DFT results

DFT-r2SCAN gives orthorhombic Co2TaY2 (Immm) a calculated energy band gap of 0.0 eV.
SevenNet-0 (machine-learned potential) predicts that tetragonal AlPdPt2 (P4/mmm) has a K_0 of 188 GPa.
DFT-PBEsol gives cubic IrRu7 (Fm-3m) (+2.25% shear strain between [110] and [001]) an average DOS within approximately ±0.2 eV of the Fermi level of 0.981 states/eV per atom, an E_strained − E_unstrained of 5.955 meV/atom and a shear stress σ_s of 6.226 GPa.
PET-OMat-S (machine-learned potential) gives CoPdAs (F-43m) a ΔH_f of -0.1 eV atom⁻¹.